Computed values

formula, case, functional, remark, "in-plane stress σ along the 3.27 Å cell vector (bulk reference at the same strain, + tensile, − compressive) [GPa]", in-plane normal stress of the equally strained bulk transverse to the 3.27 Å lattice vector (positive in tension) [GPa], "absolute value of the bulk shear stress τ_xy at the film's strain (x along the 3.27 Å lattice vector, z along the film normal) [GPa]", surface stress along the 3.27 Å cell edge (tensile positive) [N/m], tension-positive surface stress at right angles to the cell's 3.27 Å side [N/m], absolute shear surface stress along the 3.27 Å lattice vector [N/m]
freestanding rutile-type SnO2 (P42/mnm) nanosheet with (110) faces and a thickness of 4 cation layers, "at +2% biaxial strain, bare", r2SCAN+rVV10, not checked against measurements, 9.67, 10.34, 0.01, 3.34, -1.40, 0.00